GaAs (gallium monoarsenide) [F-43m], interstitial Cu at the core of the 30° Shockley partial dislocation with Ga core atoms, Burgers vector 1/6⟨112⟩, line along ⟨110⟩, glide plane (111), core structure: glide set, with its core atoms paired along the line, one defect per 16.0 Å of line
functional: dielectric-dependent r2SCAN hybrid on r2SCAN geometries
remark: the same calculation in r2SCAN missed its lab check in Si; includes the potential of a charged line, which depends on the cell
dislocation binding energy of the defect with charge +1, positive if attractive: 0.65 eV

Si (elemental silicon) [Fd-3m], Lomer edge dislocation with an Ta interstitial, Burgers vector 1/2⟨110⟩, line along ⟨110⟩, glide plane (001), core structure: 5/7 ring, one defect per 15.4 Å of line
functional: DFT (r2SCAN)
remark: this method missed its lab check; the crystal between the cell's cores is strongly sheared
E<sub>b</sub> to the dislocation (E<sub>b</sub> > 0 attractive), E<sub>F</sub> − E<sub>VBM</sub> = 0.21 eV: 1.17 eV
E<sub>b</sub> to the dislocation (E<sub>b</sub> > 0 attractive), E<sub>F</sub> − E<sub>VBM</sub> = 0.54 eV: 1.51 eV

Cu (copper) [Fm-3m], Ir solute substituting for Cu at the 60° dislocation with Burgers vector 1/2⟨110⟩, b = 1/2⟨110⟩, line direction ⟨110⟩, slip plane (111), defect spacing of 7.6 Å along the line
functional: r2SCAN on PBEsol geometries
remark: this method missed its lab check
binding energy to the dislocation (positive = attractive): 0.07 eV

Ni (nickel) [Fm-3m], substitutional Au on the Ni site at the 1/2⟨110⟩ edge dislocation, b = 1/2⟨110⟩, line direction ⟨112⟩, slip plane (111), defect spacing of 8.7 Å along the line
functional: r2SCAN on RPBE geometries
remark: this method missed its lab check
binding energy to the dislocation (positive = attractive): 0.59 eV

Ge (germanium) [Fd-3m], Lomer edge dislocation with an H interstitial, Burgers vector 1/2⟨110⟩, line along ⟨110⟩, glide plane (001), core structure: 5/7 ring, one defect per 16.1 Å of line
functional: HSE06 on r2SCAN geometries
remark: the same calculation in r2SCAN missed its lab check in Si; an electronic state is unsure; the crystal between the cell's cores is strongly sheared
E<sub>b</sub> to the dislocation (E<sub>b</sub> > 0 attractive), E<sub>F</sub> − E<sub>VBM</sub> = 0.05 eV: 0.51 eV
E<sub>b</sub> to the dislocation (E<sub>b</sub> > 0 attractive), E<sub>F</sub> − E<sub>VBM</sub> = 0.14 eV: 0.60 eV

InP (indium monophosphide) [F-43m], B substituting for In at the P core of the Lomer edge dislocation, Burgers vector 1/2⟨110⟩, line along ⟨110⟩, glide plane (001), core structure: 5/7 ring, one defect per 16.7 Å of line
functional: HSE06 on r2SCAN geometries
remark: the same calculation in r2SCAN missed its lab check in Si; the crystal between the cell's cores is strongly sheared
dislocation binding energy of the defect with charge 0, positive if attractive: 1.55 eV

W (wolfram) [Im-3m], substitutional Ag on the W site at the 1/2⟨111⟩ edge dislocation, b = 1/2⟨111⟩, line direction ⟨112⟩, slip plane (110), defect spacing of 7.7 Å along the line
functional: RPBE on PBEsol geometries
remark: the same calculation in r2SCAN missed its lab check
binding energy to the dislocation (positive = attractive): 1.31 eV

SiC (carborundum) [P6<sub>3</sub>mc], Si self-interstitial at the Si-core basal 30° Shockley partial, 4H polytype, Burgers vector 1/3⟨1-100⟩, line along ⟨11-20⟩, glide plane (0001), core structure: glide set, with its core atoms paired along the line, one defect per 12.3 Å of line
functional: HSE06 on r2SCAN geometries
remark: the same calculation in r2SCAN missed its lab check in Si
E<sub>b</sub> to the dislocation (E<sub>b</sub> > 0 attractive), E<sub>F</sub> − E<sub>VBM</sub> = 0.72 eV: 1.75 eV
E<sub>b</sub> to the dislocation (E<sub>b</sub> > 0 attractive), E<sub>F</sub> − E<sub>VBM</sub> = 2.96 eV: 3.14 eV

Ta (elemental tantalum) [Im-3m], substitutional Ti on the Ta site at the 1/2⟨111⟩ edge dislocation, b = 1/2⟨111⟩, line direction ⟨112⟩, slip plane (110), defect spacing of 8.0 Å along the line
functional: r2SCAN on PBEsol geometries
remark: this method missed its lab check
binding energy to the dislocation (positive = attractive): 0.31 eV

GaP (gallium monophosphide) [F-43m], Ga-site Sn at the Ga core of the 90° Lomer dislocation, Burgers vector 1/2⟨110⟩, line along ⟨110⟩, glide plane (001), core structure: 5/7 ring, one defect per 15.4 Å of line
functional: HSE06 on r2SCAN geometries
remark: the same calculation in r2SCAN missed its lab check in Si; includes the potential of a charged line, which depends on the cell; the crystal between the cell's cores is strongly sheared
E<sub>b</sub> to the dislocation (E<sub>b</sub> > 0 attractive), E<sub>F</sub> − E<sub>VBM</sub> = 0.5 eV: 0.96 eV
E<sub>b</sub> to the dislocation (E<sub>b</sub> > 0 attractive), E<sub>F</sub> − E<sub>VBM</sub> = 1.59 eV: 0.96 eV

Mo (molybdenum) [Im-3m], O interstitial at a ⟨100⟩ edge dislocation, b = ⟨100⟩, line direction ⟨011⟩, slip plane (011), defect spacing of 8.9 Å along the line
functional: r2SCAN on PBEsol geometries
remark: this method missed its lab check in other metals
binding energy to the dislocation (positive = attractive): 3.35 eV

AlN (aluminium nitride) [P6<sub>3</sub>mc], Si substituting for Al at an a-type threading edge dislocation (TED), Burgers vector 1/3⟨11-20⟩, line along [0001], glide plane (1-100), core structure: 4 ring, one defect per 10.0 Å of line
functional: HSE06 on r2SCAN geometries
remark: the same calculation in r2SCAN missed its lab check in Si; the clean core has a lower form, which was corrected for
E<sub>b</sub> to the dislocation (E<sub>b</sub> > 0 attractive), E<sub>F</sub> − E<sub>VBM</sub> = 0.5 eV: 0.84 eV
E<sub>b</sub> to the dislocation (E<sub>b</sub> > 0 attractive), E<sub>F</sub> − E<sub>VBM</sub> = 3.72 eV: 1.32 eV

C [Fd-3m], N on C's site at the 30° Shockley partial, Burgers vector 1/6⟨112⟩, line along ⟨110⟩, glide plane (111), core structure: glide set, with its core atoms paired along the line, one defect per 10.1 Å of line
functional: DFT (r2SCAN)
remark: this method missed its lab check in Si
E<sub>b</sub> to the dislocation (E<sub>b</sub> > 0 attractive), E<sub>F</sub> − E<sub>VBM</sub> = 0.07 eV: 0.75 eV
E<sub>b</sub> to the dislocation (E<sub>b</sub> > 0 attractive), E<sub>F</sub> − E<sub>VBM</sub> = 4.16 eV: 4.07 eV

GaN [P63mc], interstitial Li at the threading screw (c-type) dislocation, Burgers vector [0001], line along [0001], lowest core structure found, one defect per 10.4 Å of line
functional: HSE06 on r2SCAN geometries
remark: the same calculation in r2SCAN missed its lab check in Si
dislocation binding energy of the defect with charge +1, positive if attractive: 1.02 eV

CdTe (cadmium(II) telluride) [F-43m], Te-site Sb at a perfect (undissociated) screw dislocation, Burgers vector 1/2⟨110⟩, line along ⟨110⟩, core structure: shuffle set, in the middle of a six-membered ring, one defect per 18.5 Å of line
functional: HSE06 on r2SCAN geometries
remark: the same calculation in r2SCAN missed its lab check in Si; the core shifts or is rebuilt, so it depends on the defects' spacing
E<sub>b</sub> to the dislocation (E<sub>b</sub> > 0 attractive), E<sub>F</sub> − E<sub>VBM</sub> = 0.12 eV: 1.67 eV
E<sub>b</sub> to the dislocation (E<sub>b</sub> > 0 attractive), E<sub>F</sub> − E<sub>VBM</sub> = 1.41 eV: 0.11 eV

Fe (elemental iron) [Im-3m], substitutional Cr on the Fe site at the 1/2⟨111⟩ edge dislocation, b = 1/2⟨111⟩, line direction ⟨112⟩, slip plane (110), defect spacing of 7.0 Å along the line
functional: RPBE
remark: the same calculation in r2SCAN missed its lab check; only the best place tried, as it's hardly bound or is repelled; functionals differ widely in iron
binding energy to the dislocation (positive = attractive): -0.04 eV